## clean monoclinic ZrO$_2$($\bar{1}$11) surface, Zr atom (bonded to 4 N, and to 2 O of the surface) of intact adsorbed Zr(NMe2)4, coverage 0.75 per nm²
PBEsol ΔSCF on r2SCAN+rVV10 geometries results
remark: its lab check passed, but had no case like this; at best metastable, as a reacted form is lower; less sure for a transition metal in a compound
binding energy offset of the zirconium 3d5/2 photoemission peak from the substrate's own peak: -1.07 eV